DFT results

compound; symmetry; case; method; remark; substitution energy [eV]
Ir6 Mn1 Ti5; P2/m, no. 10; Ta-for-Ti substitution (next to 8 Ir and 4 Ti), substituted fraction x = 1/10; MS-B86bl; "not the ground state; doubtful: it includes the strain energy of another functional's geometry"; 0.85
D019 MoCo3; -; Sb-for-Mo substitution, substituted fraction x = 1/6; LDA; doubtful: it includes the strain energy of another functional's geometry; 0.71
BaMgAu; P-6m2; La substituting for Ba, 1 in 8; PET-MAD-S 1.6 (machine-learned potential); -; 0.28
Bi3 La7 N2; I4/mmm, no. 139; P-for-Bi substitution (9-fold site), substituted fraction x = 1/6; GGA-PBEsol; -; 0.02
Hg4 S1 Se2 Te1; Pmm2, no. 25; P-for-Se substitution, substituted fraction x = 1/8; HSE; doubtful: it includes the strain energy of another functional's geometry; 1.56
Al5 Mo1 Rh1 W1; P4/mmm, no. 123; Zn-for-Al substitution (next to 6 Al, 2 Mo, 2 Rh and 2 W), substituted fraction x = 1/20; r²SCAN+SOC; doubtful: it includes the strain energy of another functional's geometry; 0.67
Cr1 Ir3; Pm-3m, no. 221; Ru-for-Cr substitution, substituted fraction x = 1/8; MACE-MPA-0 (machine-learned potential); -; 0.88
Ga1 Hf5; Cmmm, no. 65; Pb-for-Ga substitution, substituted fraction x = 1/6; MACE-MPA-0 (machine-learned potential); -; 0.83
Mg2ScZrAu2Ag2; P-4m2; Na substituting for Zr, 1 in 4; PET-OMat-S (machine-learned potential); -; 0.61
Hf1 S8 Sn1 Zr2; P3m1, no. 156; Sb-for-S substitution (site 1 of 8), substituted fraction x = 1/24; MACE-MPA-0+D3(BJ) (machine-learned potential); -; 1.70
B2 Rh5 Sc2 Si1; P4/mbm, no. 127; Ga-for-B substitution, substituted fraction x = 1/8; r²SCAN; -; 0.96
Al2 U1; Fd-3m, no. 227; Sc-for-U substitution, substituted fraction x = 1/8; LDA; doubtful: it includes the strain energy of another functional's geometry; -1.13